DFT results

| Crystal | Space group | Case | Method | Remark | M_tot per cell [μB] | Highest spin moment of any atom [μB] |
|---|---|---|---|---|---|---|
| CsKCl2F2 | I4mm | Ba substituting for Cs, 1 in 5 | DFT-PBEsol | - | 1 | 0.431 |
| tetragonal KNbO3 | - | Eu at the K position, dopant: Eu, 25% | optPBE-vdW | doubtful | 6.542 | 6.491 |
| cooperite (PtS) | - | Ge at the S position, 1 out of 16 | DFT-PBEsol | doubtful: the moment doesn't fit the electron count, so bands are partly filled on this k-mesh | 0.849 | 0.076 |
| Ag2CdSiS4 | Pmn21 | Nb substituting for Ag, 1 in 8 | DFT (LDA) | - | 3.922 | 1.891 |
| zinc-blende GaN | - | Br at the N position, 1 out of 16 | DFT (r2SCAN) | doubtful: the moment doesn't fit the electron count, so bands are partly filled on this k-mesh | 0.518 | 0.016 |
| Rb2CaNiF6 | #225 | Ga at the Ni position, 1 out of 4 | AK13 | - | 5 | 1.536 |
| Bi4Ge3O12 | I-43d | Ti substituting for Bi, 1 in 8 | r²SCAN+D3(BJ)-ATM | - | 1 | 0.699 |
| Tl3CO3F | #176 | B at the C position, 1 out of 4 | r²SCAN+rVV10 | doubtful: the moment doesn't fit the electron count, so bands are partly filled on this k-mesh | 0.875 | 0.167 |